Simulation summary

* Cu2CdSiS4 (Pmn21): r²SCAN (remark: without LO-TO splitting) ω_max(Γ) 518 cm-1
* Sr2YWO6 (P21/c): PBEsol+U (remark: without LO-TO splitting) ω_max(Γ) 784 cm-1
* tetragonal C24H20BCs (cesium tetraphenylborate) (I-42m, tetragonal): r2SCAN+rVV10 (remark: without LO-TO splitting) ω_max(Γ) 3165 cm-1
* monoclinic Au2Cs2Se3 (C2/c, monoclinic): r2SCAN+rVV10 (remark: without LO-TO splitting) ω_max(Γ) 244 cm-1
* orthorhombic Ag2CoF7Sc (Imma, orthorhombic): r2SCAN+U (remark: has imaginary modes; without LO-TO splitting) ω_max(Γ) 553 cm-1
* rhombohedral In6MoO12 (R-3, rhombohedral): r²SCAN (remark: without LO-TO splitting) ω_max(Γ) 783 cm-1
* monoclinic Co2Cs3F9 (C2/c, monoclinic): r2SCAN+U (remark: without LO-TO splitting) ω_max(Γ) 563 cm-1
* As2Se3 (P-1): r2SCAN+rVV10 (remark: without LO-TO splitting) ω_max(Γ) 277 cm-1